We ran r²SCAN on RuSi (Pm-3m) (in shear on (001) along [100], other stresses relaxed) and found that its separation of the ruthenium–silicon neighbours most extended by the load when sheared to 0% strain is 2.523 angstrom, its separation of the ruthenium–silicon neighbours most extended by the load when sheared to 1.4% strain is 2.535 angstrom, its separation of the ruthenium–silicon neighbours most extended by the load when sheared to 3.5% strain is 2.554 angstrom, its separation of the ruthenium–silicon neighbours most extended by the load when sheared to 7% strain is 2.587 angstrom and its separation of the ruthenium–silicon neighbours most extended by the load when sheared to 10.5% strain is 2.622 angstrom.